{"compound": "hydrogen interstitial in melt-quenched amorphous InGaZnO4 (3 K/ps)", "system": "mean over samples", "method": "DD-PBE0 + transition-state theory with r2SCAN prefactors", "remark": "a learned potential made the glass; the activation energy is too high, to judge by measurements", "Arrhenius Ea of defect diffusivity D, charge +1, 100–400 °C [eV]": 1.25}